Simulation summary

* isolated Mo adatom on Cu(111) with 25% Ge in the top layer: r2SCAN+rVV10 (remark: the added element's arrangement is assumed) nearest Cu neighbor distance at the minimum-energy binding site 2.57 Å, height h at the preferred adsorption site, above the top atom of the clean surface 1.90 Å, Bader charge at the most stable site 0.43 e, Hirshfeld spin moment (absolute value) of the adsorbed atom at its global-minimum adsorption site 4.12 Bohr magnetons
* a single Cu adatom on one layer of pseudomorphic Cu on Ru(0001): r2SCAN+rVV10 (remark: the added element's arrangement is assumed) nearest Cu neighbor distance at the minimum-energy binding site 2.35 Å, height h at the preferred adsorption site, above the top atom of the clean surface 1.71 Å, Bader charge at the most stable site -0.04 e, Hirshfeld spin moment (absolute value) of the adsorbed atom at its global-minimum adsorption site 0.00 Bohr magnetons, energy cost of moving from the fcc to the hcp hollow 0.032 eV
* single Mo adatom on one layer of pseudomorphic Cu on Rh(111): GGA-PBEsol (remark: the added element's arrangement is assumed) closest Cu separation at the diffusion saddle point (lowest-barrier hop) 2.40 Å, height above the topmost atom of the clean surface at the saddle point of the lowest-barrier hop 1.76 Å, Bader charge at the saddle point of the lowest-barrier hop 0.39 e, abs(m$_s$) of the adatom from Hirshfeld partitioning, saddle point of the lowest-barrier hop 3.29 Bohr magnetons
* single Cu adatom on a (1×1) Cu monolayer on Co(0001): RPBE (remark: the added element's arrangement is assumed) nearest Cu neighbor distance at the minimum-energy binding site 2.42 Å, height h at the preferred adsorption site, above the top atom of the clean surface 1.92 Å, Bader charge at the most stable site 0.05 e, Hirshfeld spin moment (absolute value) of the adsorbed atom at its global-minimum adsorption site 0.01 Bohr magnetons, energy cost of moving from the fcc to the hcp hollow 0.011 eV